[r2SCAN] amorphous InGaZnO₄ with a low mass density of 5.24 g cm⁻³, In atom (neighbours O at 2.10, 2.15, 2.18, 2.27 and 2.33 Å; nearest metal Ga at 2.92 Å; 2.03 Å from the defect) at an O vacancy (charge +1; the missing O was bonded to 2 In and 1 Zn; nearest metals In at 2.0 Å, In at 2.0 Å, Zn at 2.2 Å, Zn at 3.1 Å and Ga at 3.1 Å) (remark: a learned potential made the glass; this form is never the stable one in HSE06): integrated s spin density within the atom's PAW sphere = 0.032 electrons, p component of the local spin magnetization in the PAW sphere = 0.028 electrons, net spin of d character in the atom's projector augmented-wave sphere = 0.006 electrons